At the GGA-PBEsol level, Al substituting for Si at the (113) twin boundary in C54 TiSi2 (one solute atom per 0.72 nm², with a the shortest axis and c the longest) (remark: not checked against measurements) shows a ΔE_seg for the lowest-energy segregation site, bulk TiSi2 substitutional reference (negative = attractive) of -0.71 eV. According to r2SCAN+rVV10, S substituting for Ti at the coincidence interface of C54 TiSi2(001) with two sheets of graphene (one solute atom per 0.59 nm², matched at 1:4 surface cells, rotated by 0.1°, graphene strained by -2.8% and -3.4%, with a the shortest axis and c the longest) (remark: not checked against measurements; an idealized interface, with no sites tried inside the graphene; the solute relaxes over 1 Å off that site) has a ΔE_seg for the lowest-energy segregation site, bulk TiSi2 substitutional reference (negative = attractive) of -3.47 eV. At the r²SCAN level, S substituting for Si at the coincidence interface of C54 TiSi2(001) with bcc Ta(110) (substituting on the most open Si site, one solute atom per 1.18 nm², matched at 6:15 surface cells, rotated by 10.7°, Ta strained by 1.6% and 0.2%, with a the shortest axis and c the longest) (remark: not checked against measurements; an idealized interface, with no sites tried inside the Ta) shows an E_seg vs. substitutional solute in bulk TiSi2 (E_seg < 0: segregation favored) of -0.85 eV. At the r²SCAN level, Cl substituting for Ti at the coincidence interface of C54 TiSi2(001) with Ti-terminated TiN(111) (solute coverage of one atom per 1.38 nm², surface unit cells matched 7:19, relative rotation 4.2°, -3.1% and -3.6% strain on TiN, a < b < c setting) (remark: not checked against measurements; an idealized interface, with no sites tried inside the TiN; the host has moments that may be an artifact; the interface was relaxed in a higher electronic state; the solute relaxes over 1 Å off that site) shows a ΔE_seg for the lowest-energy segregation site, bulk TiSi2 substitutional reference (negative = attractive) of -3.89 eV.